compound	space group	case	method	remark	result
Al3Ru2	I4/mmm	copper at the ruthenium position (Cu_Ru)	RPBE	not checked against measurements	defect formation energy relative to the lowest-energy Cu site at the Ru-rich limit where a native defect becomes spontaneous 1.56 eV; defect formation energy relative to the lowest-energy Cu site at the Al-rich limit where a native defect becomes spontaneous 0.00 eV; ΔEf relative to the most stable Cu site (midpoint chemical potentials) 0.00 eV
tungsten silicide (WSi2)	I4/mmm	copper at the tungsten position (Cu_W)	RPBE	not checked against measurements	defect formation energy relative to the lowest-energy Cu site at the W-rich limit where a native defect becomes spontaneous 5.30 eV; defect formation energy relative to the lowest-energy Cu site at the Si-rich limit where a native defect becomes spontaneous 0.00 eV; ΔEf relative to the most stable Cu site (midpoint chemical potentials) 1.66 eV
zirconium disilicide (ZrSi2)	Cmcm	copper at the silicon position (Cu_Si), Si (4c), 1NN: Si, 2.39 Å	RPBE	not checked against measurements	defect formation energy relative to the lowest-energy Cu site at the Zr-rich limit where a native defect becomes spontaneous 0.00 eV; defect formation energy relative to the lowest-energy Cu site at the Si-rich limit where a native defect becomes spontaneous 0.62 eV; ΔEf relative to the most stable Cu site (midpoint chemical potentials) 0.00 eV
Al3Ni2	P-3m1	copper at the aluminum position (Cu_Al), aluminum site, Wyckoff 1a	RPBE	not checked against measurements	defect formation energy relative to the lowest-energy Cu site at the Ni-rich limit where a native defect becomes spontaneous 0.75 eV; defect formation energy relative to the lowest-energy Cu site at the Al-rich limit where a native defect becomes spontaneous 2.09 eV; ΔEf relative to the most stable Cu site (midpoint chemical potentials) 1.35 eV